First-principles data

MnAuAg [I4mm], (110) surface, 4.7 Å film; HSE06; density of states within about 0.2 eV of the Fermi level 0.360 states/eV per atom; spin polarisation near the Fermi level -8.90 %; largest spin moment on one atom 4.590 μB
orthorhombic CaNi₂P₄ (calcium nickel phosphide) [Fddd], (100)-oriented surface, thickness t = 5.1 Å; r2SCAN; density of states within about 0.2 eV of the Fermi level 0.507 states/eV per atom
rhombohedral intermetallic Pt₂CuIn₄ [R3̄m], (112̄0)-oriented surface, thickness t = 4.3 Å; HSE06; density of states within about 0.2 eV of the Fermi level 0.468 states/eV per atom
monoclinic TaWS₃Se [Pm], 2D sheet, 1 layer thick; LDA; density of states within about 0.2 eV of the Fermi level 0.408 states/eV per atom